Simulation summary

Q: What does MACE-MPA-0 (machine-learned potential) give for HfTeSCl2 (space group No. 8) (remark: doubtful: it includes the strain energy of another functional's geometry)?
A: The formation energy referenced to the C2/m phases of HfS2Cl2 and HfTe2Cl2 is 35.64 meV/atom.

Q: What does DFT-LDA give for Hf2Te3SCl4 (space group No. 8) (remark: doubtful: it includes the strain energy of another functional's geometry)?
A: The formation energy referenced to the C2/m phases of HfS2Cl2 and HfTe2Cl2 is -6.413 meV/atom.